Simulation summary

When ordered Sc₃.₅In₁.₅N (space group Cmmm) (temperature: 750) is calculated with Boltzmann equation in the hybrid HSE06, the avg. phonon linewidth/frequency (750 K, BTE, HSE06) is 2.52 % and the relative coherence contribution to the lattice thermal conductivity at 750 K (BTE, HSE06) is 8.06 %.